Computed values

At the collision-limit rate theory on r²SCAN-D4//ωB97X-D3(BJ) level, the gas-phase ligand-exchange reaction ScH₂Br + BH₃ → ScH₃ + BH₂Br (remark: not checked against measurements; no saddle was found, and the real rate may be far lower; the pair may be trapped as a complex) shows an upper-bound log₁₀[k_∞(100 °C)/(cm³ molec⁻¹ s⁻¹)] of -29.7, an upper-bound log₁₀[k_∞(200 °C)/(cm³ molec⁻¹ s⁻¹)] of -25.4, an upper-bound log₁₀[k_∞(300 °C)/(cm³ molec⁻¹ s⁻¹)] of -22.6 and an upper-bound log₁₀[k_∞(400 °C)/(cm³ molec⁻¹ s⁻¹)] of -20.6.

According to collision-limit rate theory on CCSD(T)//ωB97X-D3(BJ), the gas-phase ligand-exchange reaction YCl₃ + SiH(CH₃)₃ → YHCl₂ + SiCl(CH₃)₃ (remark: not checked against measurements; no saddle was found, and the real rate may be far lower) has an upper-bound log₁₀[k_∞(100 °C)/(cm³ molec⁻¹ s⁻¹)] of -25.9, an upper-bound log₁₀[k_∞(200 °C)/(cm³ molec⁻¹ s⁻¹)] of -22.2, an upper-bound log₁₀[k_∞(300 °C)/(cm³ molec⁻¹ s⁻¹)] of -19.7 and an upper-bound log₁₀[k_∞(400 °C)/(cm³ molec⁻¹ s⁻¹)] of -18.0.

According to collision-limit rate theory on CCSD(T)//ωB97X-D3(BJ), the gas-phase ligand-exchange reaction TaHCl₄ + AlH₃ → TaH₂Cl₃ + AlH₂Cl (remark: not checked against measurements; no saddle was found, and the real rate may be far lower; one step's saddle wasn't found in DFT; the pair may be trapped as a complex) has an upper-bound log₁₀[k_∞(100 °C)/(cm³ molec⁻¹ s⁻¹)] of -9.4, an upper-bound log₁₀[k_∞(200 °C)/(cm³ molec⁻¹ s⁻¹)] of -9.3, an upper-bound log₁₀[k_∞(300 °C)/(cm³ molec⁻¹ s⁻¹)] of -9.3 and an upper-bound log₁₀[k_∞(400 °C)/(cm³ molec⁻¹ s⁻¹)] of -9.3.

At the collision theory for hard spheres 5 Å across level, the gas-phase ligand-exchange reaction WCl₅ + Ga(CH₃)₃ → W(CH₃)Cl₄ + Ga(CH₃)₂Cl (remark: not checked against measurements; no saddle was found, and the real rate may be far lower) shows an upper-bound log₁₀[k_∞(100 °C)/(cm³ molec⁻¹ s⁻¹)] of -9.6, an upper-bound log₁₀[k_∞(200 °C)/(cm³ molec⁻¹ s⁻¹)] of -9.6, an upper-bound log₁₀[k_∞(300 °C)/(cm³ molec⁻¹ s⁻¹)] of -9.5 and an upper-bound log₁₀[k_∞(400 °C)/(cm³ molec⁻¹ s⁻¹)] of -9.5.

According to collision-limit rate theory on PBE0-D3(BJ)//ωB97X-D3(BJ), the gas-phase ligand-exchange reaction AlH₂(CH₃) + BH₃ → AlH₃ + BH₂CH₃ (remark: not checked against measurements; no saddle was found, and the real rate may be far lower; the pair may be trapped as a complex) has an upper-bound log₁₀[k_∞(100 °C)/(cm³ molec⁻¹ s⁻¹)] of -9.2, an upper-bound log₁₀[k_∞(200 °C)/(cm³ molec⁻¹ s⁻¹)] of -9.1, an upper-bound log₁₀[k_∞(300 °C)/(cm³ molec⁻¹ s⁻¹)] of -9.1 and an upper-bound log₁₀[k_∞(400 °C)/(cm³ molec⁻¹ s⁻¹)] of -9.1.

According to collision-limit rate theory on ωB97M-V//ωB97X-D3(BJ), the gas-phase protolysis Ru(acac)2(CO)2 + CH3CH(CH3)OH → Ru(CH3CH(CH3)O)(acac)(CO)2 + Hacac (Hacac: acetylacetone (enol), acac: acetylacetonate) (remark: this method missed its lab check on rates; no saddle was found, and the real rate may be far lower) has an upper-bound log₁₀[k_∞(100 °C)/(cm³ molec⁻¹ s⁻¹)] of -29.1, an upper-bound log₁₀[k_∞(200 °C)/(cm³ molec⁻¹ s⁻¹)] of -24.7, an upper-bound log₁₀[k_∞(300 °C)/(cm³ molec⁻¹ s⁻¹)] of -21.9 and an upper-bound log₁₀[k_∞(400 °C)/(cm³ molec⁻¹ s⁻¹)] of -19.9.

According to collision-limit rate theory on PW6B95-D3(BJ)//ωB97X-D3(BJ), the gas-phase ligand exchange Ti(N(CH3)2)2Cl2 + AlCl3 → Ti(N(CH3)2)Cl3 + Al(N(CH3)2)Cl2 (remark: not checked against measurements; no saddle was found, and the real rate may be far lower; the pair may be trapped as a complex) has an upper-bound log₁₀[k_∞(100 °C)/(cm³ molec⁻¹ s⁻¹)] of -9.9, an upper-bound log₁₀[k_∞(200 °C)/(cm³ molec⁻¹ s⁻¹)] of -9.8, an upper-bound log₁₀[k_∞(300 °C)/(cm³ molec⁻¹ s⁻¹)] of -9.8 and an upper-bound log₁₀[k_∞(400 °C)/(cm³ molec⁻¹ s⁻¹)] of -9.7.

At the collision-limit rate theory on ωB97M-V//ωB97X-D3(BJ) level, the protolytic elimination of HCl from VCl₄ + HCOOH to form V(HCOO)Cl₃ in the gas phase (remark: this method missed its lab check on rates; no saddle was found, and the real rate may be far lower; a second search found a slower path, over a saddle) shows an upper-bound log₁₀[k_∞(100 °C)/(cm³ molec⁻¹ s⁻¹)] of -12.6, an upper-bound log₁₀[k_∞(200 °C)/(cm³ molec⁻¹ s⁻¹)] of -12.0, an upper-bound log₁₀[k_∞(300 °C)/(cm³ molec⁻¹ s⁻¹)] of -11.5 and an upper-bound log₁₀[k_∞(400 °C)/(cm³ molec⁻¹ s⁻¹)] of -11.2.

According to collision-limit rate theory on PW6B95-D3(BJ)//ωB97X-D3(BJ), the gas-phase ligand exchange Ta(CH3)2I3 + Al(CH3)3 → Ta(CH3)3I2 + Al(CH3)2I (remark: not checked against measurements; no saddle was found, and the real rate may be far lower; one step's saddle wasn't found in DFT) has an upper-bound log₁₀[k_∞(100 °C)/(cm³ molec⁻¹ s⁻¹)] of -9.6, an upper-bound log₁₀[k_∞(200 °C)/(cm³ molec⁻¹ s⁻¹)] of -9.5, an upper-bound log₁₀[k_∞(300 °C)/(cm³ molec⁻¹ s⁻¹)] of -9.5 and an upper-bound log₁₀[k_∞(400 °C)/(cm³ molec⁻¹ s⁻¹)] of -9.5.

According to collision-limit rate theory on PBE0-D3(BJ)//ωB97X-D3(BJ), the gas-phase protolysis HfF4 + CH3SH → Hf(CH3S)F3 + HF (remark: the same calculation in ωB97M-V missed its lab check on rates; no saddle was found, and the real rate may be far lower) has an upper-bound log₁₀[k_∞(100 °C)/(cm³ molec⁻¹ s⁻¹)] of -22.0, an upper-bound log₁₀[k_∞(200 °C)/(cm³ molec⁻¹ s⁻¹)] of -19.3, an upper-bound log₁₀[k_∞(300 °C)/(cm³ molec⁻¹ s⁻¹)] of -17.6 and an upper-bound log₁₀[k_∞(400 °C)/(cm³ molec⁻¹ s⁻¹)] of -16.4.

According to collision-limit rate theory on PBE0-D3(BJ)//ωB97X-D3(BJ), the gas-phase ligand-exchange reaction Ta(CH₃O)₅ + Zn(C₂H₅)₂ → Ta(C₂H₅)(CH₃O)₄ + Zn(C₂H₅)(CH₃O) (remark: not checked against measurements; no saddle was found, and the real rate may be far lower) has an upper-bound log₁₀[k_∞(100 °C)/(cm³ molec⁻¹ s⁻¹)] of -19.3, an upper-bound log₁₀[k_∞(200 °C)/(cm³ molec⁻¹ s⁻¹)] of -17.0, an upper-bound log₁₀[k_∞(300 °C)/(cm³ molec⁻¹ s⁻¹)] of -15.6 and an upper-bound log₁₀[k_∞(400 °C)/(cm³ molec⁻¹ s⁻¹)] of -14.5.

At the collision-limit rate theory on r²SCAN-D4//ωB97X-D3(BJ) level, the gas-phase ligand exchange ScBr3 + GeH4 → ScHBr2 + GeH3Br (remark: not checked against measurements; no saddle was found, and the real rate may be far lower) shows an upper-bound log₁₀[k_∞(100 °C)/(cm³ molec⁻¹ s⁻¹)] of -30.0, an upper-bound log₁₀[k_∞(200 °C)/(cm³ molec⁻¹ s⁻¹)] of -25.2, an upper-bound log₁₀[k_∞(300 °C)/(cm³ molec⁻¹ s⁻¹)] of -22.1 and an upper-bound log₁₀[k_∞(400 °C)/(cm³ molec⁻¹ s⁻¹)] of -19.8.

At the collision-limit rate theory on PBE0-D3(BJ)//ωB97X-D3(BJ) level, the gas-phase ligand exchange Hf(C2H5)2F2 + Zn(C2H5)2 → Hf(C2H5)3F + Zn(C2H5)F (remark: not checked against measurements; no saddle was found, and the real rate may be far lower; one step's saddle wasn't found in DFT) shows an upper-bound log₁₀[k_∞(100 °C)/(cm³ molec⁻¹ s⁻¹)] of -27.0, an upper-bound log₁₀[k_∞(200 °C)/(cm³ molec⁻¹ s⁻¹)] of -23.4, an upper-bound log₁₀[k_∞(300 °C)/(cm³ molec⁻¹ s⁻¹)] of -21.0 and an upper-bound log₁₀[k_∞(400 °C)/(cm³ molec⁻¹ s⁻¹)] of -19.3.

At the collision-limit rate theory on ωB97M-V//ωB97X-D3(BJ) level, the gas-phase protolysis Co(acac)2 + (CH3)2NNH2 → Co(CH3N(CH3)NH)(acac) + Hacac (Hacac: acetylacetone (enol), acac: acetylacetonate) (remark: this method missed its lab check on rates; no saddle was found, and the real rate may be far lower; a ground state's spin is unsure) shows an upper-bound log₁₀[k_∞(100 °C)/(cm³ molec⁻¹ s⁻¹)] of -26.7, an upper-bound log₁₀[k_∞(200 °C)/(cm³ molec⁻¹ s⁻¹)] of -22.7, an upper-bound log₁₀[k_∞(300 °C)/(cm³ molec⁻¹ s⁻¹)] of -20.1 and an upper-bound log₁₀[k_∞(400 °C)/(cm³ molec⁻¹ s⁻¹)] of -18.3.

According to collision-limit rate theory on PW6B95-D3(BJ)//ωB97X-D3(BJ), the protolytic elimination of HCl from In(NH₂)₂Cl + NH₃ to form In(NH₂)₃ in the gas phase (remark: the same calculation in ωB97M-V missed its lab check on rates; no saddle was found, and the real rate may be far lower) has an upper-bound log₁₀[k_∞(100 °C)/(cm³ molec⁻¹ s⁻¹)] of -26.1, an upper-bound log₁₀[k_∞(200 °C)/(cm³ molec⁻¹ s⁻¹)] of -22.5, an upper-bound log₁₀[k_∞(300 °C)/(cm³ molec⁻¹ s⁻¹)] of -20.2 and an upper-bound log₁₀[k_∞(400 °C)/(cm³ molec⁻¹ s⁻¹)] of -18.5.